Compound, Symmetry, Case, Functional, Calculated minimum direct energy gap [eV]
Al5InN6, "C2/m, monoclinic", "(010) face, film thickness 13.3 Å", DFT (PBE), 0.416
Ga3AlPAs3, "R3m, rhombohedral", "(11-20) face, film thickness 6.0 Å", DFT (PBEsol), 0.438